DFT results

With HSE06, we obtain for the point defect Fe_Rh in ZnRhHfSc (space group F4̄3m, no. 216) (1 in 8) a density of electronic states g(E) within roughly 0.4 eV on either side of the Fermi level of 0.408 states/eV per atom.
With r2SCAN, we obtain for Al₄Pt₃Sr₂Ge (space group P4̄m2, no. 115) a density of electronic states g(E) within roughly 0.4 eV on either side of the Fermi level of 0.459 states/eV per atom.
Calculations on the point defect Pt_Cu in SnIn₂CuAu₂ (space group P4̄m2, no. 115) (1 in 4) with PBEsol yield a density of electronic states g(E) within roughly 0.4 eV on either side of the Fermi level of 0.386 states/eV per atom.
With rev-vdW-DF2, we obtain for the point defect V_Pd× (site 1 of 3) in Pd₉SrBa₂ (space group C2/m, no. 12) (36-atom cell) a density of electronic states g(E) within roughly 0.4 eV on either side of the Fermi level of 0.712 states/eV per atom.
With LDA, we obtain for AlTi₂N (space group R3m, no. 160) a density of electronic states g(E) within roughly 0.4 eV on either side of the Fermi level of 0.458 states/eV per atom.
With rev-vdW-DF2, we obtain for Rh₅Ti₂Si (space group Pbam, no. 55) a density of electronic states g(E) within roughly 0.4 eV on either side of the Fermi level of 0.411 states/eV per atom.
With r2SCAN, we obtain for O substituting for N (site 1 of 2) in Mn4ZnN3 (space group P63/mmc) (16.7% O) a density of electronic states g(E) within roughly 0.4 eV on either side of the Fermi level of 0.487 states/eV per atom, a spin polarization ratio near the Fermi energy of 15.22 %, a net magnetic moment of the simulation cell (spin only) of 29.59 μ_B and a maximum spin magnetic moment on a single atom of 3.748 μ_B.
With PBEsol, we obtain for Y substituting for Nb in AlB2-type NbB2 (space group P6/mmm) (6.25% Y) a density of electronic states g(E) within roughly 0.4 eV on either side of the Fermi level of 0.311 states/eV per atom.
Calculations on Sn₂Ag₆Sr (space group P4/mmm, no. 123) with PBEsol yield a density of electronic states g(E) within roughly 0.4 eV on either side of the Fermi level of 0.300 states/eV per atom.
With GAM, we obtain for the point defect V_Tl× (site 2 of 3) in Tl₉Pd₁₃ (space group P3̄m1, no. 164) (44-atom cell) a density of electronic states g(E) within roughly 0.4 eV on either side of the Fermi level of 0.404 states/eV per atom.
With PBEsol, we obtain for a neutral H interstitial in Fe2Pt3Ni3 (space group Pmmm) (32-atom cell) a density of electronic states g(E) within roughly 0.4 eV on either side of the Fermi level of 0.951 states/eV per atom, a spin polarization ratio near the Fermi energy of -52.45 %, a net magnetic moment of the simulation cell (spin only) of 37.4 μ_B and a maximum spin magnetic moment on a single atom of 3.095 μ_B.
With LDA, we obtain for AlTa₃C₂ MAX phase a density of electronic states g(E) within roughly 0.4 eV on either side of the Fermi level of 0.199 states/eV per atom.
Calculations on the point defect Ag_Pd (site 3 of 5) in BiAu₃Pd₁₂ (space group P4/mmm, no. 123) (1 in 24) with r2SCAN yield a density of electronic states g(E) within roughly 0.4 eV on either side of the Fermi level of 0.955 states/eV per atom.
With HSE06, we obtain for Sn₂AuZr₆ (space group P31m, no. 157) a density of electronic states g(E) within roughly 0.4 eV on either side of the Fermi level of 0.683 states/eV per atom.
Calculations on AlNb₄GeC₂ (space group P6̄m2, no. 187) with HISS yield a density of electronic states g(E) within roughly 0.4 eV on either side of the Fermi level of 0.291 states/eV per atom, a G_VRH of 123.5 GPa, a polycrystalline Young's modulus (Hill) of 310.2 GPa, a C11 of 341.6 GPa, a C12 of 123.8 GPa and a C13 of 164.3 GPa.
Calculations on TaW3Se8 (space group Pmm2) with rev-vdW-DF2 yield a density of electronic states g(E) within roughly 0.4 eV on either side of the Fermi level of 0.318 states/eV per atom.